Compound & Symmetry & System & Method & Result \\
\hline
AlGa$_{2}$P$_{2}$As & P3m1 & uniaxial strain ∥ [1$\bar{1}$00]: -1% & PBEsol & volume 20.9 Å³ per atom \\
ReZrSe$_{4}$ & - & two-dimensional crystal & PBE & density of states within about 0.2 eV of the Fermi level 0.371 states/eV per atom \\
La$_{4}$N$_{3}$F$_{3}$ & P2/m & - & PET-MAD-S 1.6 (machine-learned potential) & volume 17.7 Å³ per atom \\
Ga$_{2}$La & P6/mmm & at the lattice parameters of LaCu$_{2}$ & PBEsol & density of states within about 0.2 eV of the Fermi level 0.578 states/eV per atom; mean Fermi velocity 4.546 10⁵ m/s \\